## Cu [Fm-3m, No. 225], ordered substitutional alloy with Y occupying 1/16 of the Cu sites, neutral Cu15Y cell, space group Im-3m
PBEsol results
average lattice constant a (per host unit cell): 3.665 Å

## Mo [Im-3m, No. 229], ordered alloy formed by replacing 1 out of every 16 Mo atoms with V, charge-neutral Mo15V cell with Pm-3m symmetry
r²SCAN results
average lattice constant a (per host unit cell): 3.142 Å